First-principles data

VMnGa5 (space group Cmmm, no. 65) by PBEsol, Reuss's bound at 300 K → BR (300 K, PBEsol) 112.4 GPa